Calculated properties

[DFT (r2SCAN)] orthorhombic ordered SrLaNa0.5Li0.5SSe2 in Amm2 (remark: doubtful: the cell and its end members may not have kept one structure): alloy formation enthalpy from the Cmcm parent compounds SrLaNaSSe2 and SrLaLiSSe2 = 1.137 meV per atom